Computed values

[band alignment (HSE06, as a correction to r2SCAN+rVV10)] BeTe [P63mc], (11-20) surface: lowest carrier injection barrier from CdTe calculated with the HSE06 hybrid functional = -0.16 eV, hole barrier height Φ_h from CdTe (HSE06, most stable facet) = -0.16 eV, HSE06 conduction band offset relative to CdTe for the most stable surface = 1.47 eV
[band alignment (HSE06, as a correction to r2SCAN+rVV10)] wurtzite manganese selenide, (10-10) surface (remark: about 0.3 eV more on a face of like energy): lowest carrier injection barrier from CdTe calculated with the HSE06 hybrid functional = 0.54 eV, HSE06 conduction band offset relative to CdTe for the most stable surface = 0.54 eV
[band alignment (HSE06, as a correction to r2SCAN+rVV10)] ZnO [F-43m], (110) surface: lowest carrier injection barrier from CdTe calculated with the HSE06 hybrid functional = -0.40 eV, hole barrier height Φ_h from CdTe (HSE06, most stable facet) = 1.24 eV, HSE06 conduction band offset relative to CdTe for the most stable surface = -0.40 eV
[band alignment (HSE06, as a correction to r2SCAN+rVV10)] NaBiTiO4 [#13], (100) surface: lowest carrier injection barrier from CdTe calculated with the HSE06 hybrid functional = -0.07 eV, hole barrier height Φ_h from CdTe (HSE06, most stable facet) = -0.07 eV, HSE06 conduction band offset relative to CdTe for the most stable surface = 2.03 eV